DFT results

Crystal, Symmetry, Case, Method, Ionization potential [eV]
chalcopyrite CuAlS2, #122, "(101) facet, S-terminated, with Al, S and Al beneath, from the bulk band edges", HSE06, 6.39